At the DFT (r2SCAN) level, an N dangling bond (backed by three Ga) with Se in place of the N near the interface of Si3N4 on the polar faces of Al0.25Ga0.75N (1.0 Å into the Al0.25Ga0.75N from interface 2, the N face, (000-1), of Al0.25Ga0.75N against Si3N4) (remark: one site in one model; the same calculation in HSE06 missed its lab check) shows a transition level above valence band of Al0.25Ga0.75N (+2/+1) of 0.40 eV and a transition level above valence band of Al0.25Ga0.75N (+1/0) of 0.78 eV. According to hybrid DFT (HSE06), an N vacancy with added O near the interface of Al2O3 on Al0.25Ga0.75N(0001) (1.5 Å into the Al0.25Ga0.75N from interface 1, the Ga face, (0001), of Al0.25Ga0.75N against Al2O3) (remark: one site in one model; one charge is only metastable; this method missed its lab check) has a transition level above valence band of Al0.25Ga0.75N (+1/0) of 4.12 eV and a transition level above valence band of Al0.25Ga0.75N (+1/-1) of 3.83 eV. According to HISS, interstitial O near the interface of SiO2 on the polar faces of Al0.25Ga0.75N (0.3 Å into the amorphous SiO2 from interface 2, the N face, (000-1), of Al0.25Ga0.75N against SiO2, bonded to 1 Ga + 1 O + 1 Si at charge +2, bonded to 1 Ga + 1 Si at charge -2) (remark: one site in one model; the defect moves or rebonds away from this site; the same calculation in HSE06 missed its lab check) has a transition level above valence band of Al0.25Ga0.75N (+2/+1) of 0.05 eV and a transition level above valence band of Al0.25Ga0.75N (+1/0) of 0.27 eV.